Calculated properties

Within PBEsol, the (322) facet of tungsten (W) (Im-3m) (stepped surface with (211) terraces, unreconstructed) (remark: not checked against measurements) is found to have a vacuum work function of 4.26 eV. Experiment gives W (bcc, Im-3m) a work function of 4.5 eV.

Within LDA on rescaled PBEsol geometries, the (210) surface of Rh (Fm-3m) (unreconstructed, vicinal to (110)) (remark: not checked against measurements) is found to have a vacuum work function of 4.97 eV. Experiment gives Rh (fcc, Fm-3m) a work function of 4.8 eV (photoelectric).